Simulation summary

We ran PW6B95-D3(BJ) on a saddle from the learned potential OrbMol-v2 on the protonolysis channel of the gas-phase RhF6 + (CH3)2NNH2 reaction leading to Rh(CH3N(CH3)NH)F5 + HF (remark: not checked against measurements; DFT didn't confirm this saddle) and found that its transition-state electronic energy relative to the separated reactants (quartet path) is -225.3 kJ/mol.
When the gas-phase protolysis Ir(hfac)(CO)2 + HCOOH → Ir(HCOO)(CO)2 + Hhfac (Hhfac: hexafluoroacetylacetone (enol), hfac: hexafluoroacetylacetonate) is calculated with r²SCAN-D4 on a saddle from the learned potential OrbMol-v2 (remark: not checked against measurements; DFT didn't confirm this saddle), the transition-state electronic energy relative to the separated reactants (singlet path) is 10.4 kJ/mol.
We ran PBE0-D3(BJ) on a saddle from the learned potential OrbMol-v2 on the gas-phase oxidative addition Mo(CH2CHCHCH2)2 + HCl → MoH(CH2CHCHCH2)2Cl (remark: not checked against measurements; DFT didn't confirm this saddle) and found that its transition-state electronic energy relative to the separated reactants (triplet path) is 1.1 kJ/mol.
When the bimolecular oxidative-addition reaction between MoI4(g) and N2H4(g) producing Mo(NH2)2I4(g) is calculated with r²SCAN-D4 on a saddle from the learned potential OrbMol-v2 (remark: not checked against measurements; DFT didn't confirm this saddle), the transition-state electronic energy relative to the separated reactants (singlet path, step 2 of 2) is 41.0 kJ/mol.
When the gas-phase reaction HfCpCl3 + Si(OH)3(Si(OH)3) → Hf(Si(OH)3)Cl3 + Si(OH)3(cyclo[CHCHCHCHCH]) (second reactant: a molecular model of an oxygen vacancy, which is an Si-Si bond; surface modeled: silica) is calculated with ωB97M-V on a saddle from the learned potential OrbMol-v2 (remark: not checked against measurements; DFT didn't confirm this saddle), the transition-state electronic energy relative to the separated reactants (singlet path, step 1 of 2) is 149.0 kJ/mol and the transition-state electronic energy relative to the separated reactants (singlet path, step 2 of 2) is 129.0 kJ/mol.
We ran PBE0-D3(BJ) on a saddle from the learned potential OrbMol-v2 on the gas-phase proton-transfer reaction PtCl2(CO)2 + CH3SH → Pt(CH3S)Cl(CO)2 + HCl (remark: not checked against measurements; DFT didn't confirm this saddle) and found that its transition-state electronic energy relative to the separated reactants (singlet path) is 29.7 kJ/mol.
We ran PBE0-D3(BJ) on a saddle from the learned potential OrbMol-v2 on the gas-phase oxygen atom transfer (OAT) reaction of PtCl2(CO)2 with N2O forming PtOCl2(CO)2 and N2 (remark: not checked against measurements; DFT didn't confirm this saddle; strong spin-orbit coupling is left out; a far lower saddle may exist) and found that its transition-state electronic energy relative to the separated reactants (singlet path) is 277.7 kJ/mol.
When the gas-phase addition of HCOOH to WOF4 to form W(HCOO)(OH)F4 is calculated with PW6B95-D3(BJ) on a saddle from the learned potential OrbMol-v2 (remark: not checked against measurements; DFT didn't confirm this saddle), the transition-state electronic energy relative to the separated reactants (singlet path) is 7.1 kJ/mol.
We ran PBE0-D3(BJ) on a saddle from the learned potential OrbMol-v2 on the gas-phase reaction Hf(CH3O)3Cp + Si(OH)3(Si(OH)3) → Hf(Si(OH)3)(CH3O)2Cp + Si(OH)3(OCH3) (second reactant: a molecular model of an oxygen vacancy, which is an Si-Si bond; surface modeled: silica) (remark: not checked against measurements; DFT didn't confirm this saddle) and found that its transition-state electronic energy relative to the separated reactants (singlet path, step 2 of 2) is -1.3 kJ/mol.
We ran PW6B95-D3(BJ) on a saddle from the learned potential OrbMol-v2 on the gas-phase proton-transfer reaction WCl4I2 + HI → WCl3I3 + HCl (remark: not checked against measurements; DFT didn't confirm this saddle) and found that its transition-state electronic energy relative to the separated reactants (singlet path) is 95.2 kJ/mol.
When the gas-phase oxidative addition Ru(Me-amd)2(CO) + CH4 → RuH(Me-amd)2(CH3)(CO) (Me-amd: N,N'-dimethylacetamidinate) is calculated with PW6B95-D3(BJ) on a saddle from the learned potential OrbMol-v2 (remark: not checked against measurements; DFT didn't confirm this saddle), the transition-state electronic energy relative to the separated reactants (singlet path, step 1 of 2) is 17.7 kJ/mol.
When the gas-phase silylation NbH3Cp2 + SiH4 → NbH3(SiH3)Cp + CpH is calculated with PBE0-D3(BJ) on a saddle from the learned potential OrbMol-v2 (remark: not checked against measurements; DFT didn't confirm this saddle), the transition-state electronic energy relative to the separated reactants (singlet path) is 216.4 kJ/mol.
We ran r²SCAN-D4 on a saddle from the learned potential OrbMol-v2 on the gas-phase proton-transfer reaction IrHF5 + H2 → IrH2F4 + HF (remark: not checked against measurements; DFT didn't confirm this saddle; a far lower saddle may exist; strong spin-orbit coupling is left out) and found that its transition-state electronic energy relative to the separated reactants (doublet path, step 2 of 2) is 79.0 kJ/mol.
When the gas-phase reaction MoH2Cp2 + cyclo[NHSiH2NHSiH2] → MoH(NHSiH2NHSiH3)Cp2 (second reactant: a molecular model of a silazane ring of two Si; surface modeled: silicon nitride) is calculated with PBE0-D3(BJ) on a saddle from the learned potential OrbMol-v2 (remark: not checked against measurements; DFT didn't confirm this saddle; a structure keeps a stray imaginary mode), the transition-state electronic energy relative to the separated reactants (singlet path) is 148.7 kJ/mol.